DFT results

r²SCAN+rVV10 predicts that glassy Hf$_{25.5}$Sc$_{4.7}$Ta$_{3.4}$O$_{66.4}$ (remark: a learned potential made the glass) has a glass-limit thermal conductivity at 300 K from Cahill's formula of 0.94 W/mK, a Cahill-Pohl minimum thermal conductivity at high temperature of 1.0 W/mK, a compressional wave velocity of 4.88 km s⁻¹ and a shear wave speed of 2.57 km s⁻¹.